Computed values

## TbFe2Ge2 in I4/mmm, No. 139
r2SCAN meta-GGA results
intensity reflection coefficient at 450 nm: 42 %
intensity reflection coefficient at 550 nm: 45 %
intensity reflection coefficient at 633 nm: 51 %
intensity reflection coefficient at 650 nm: 52 %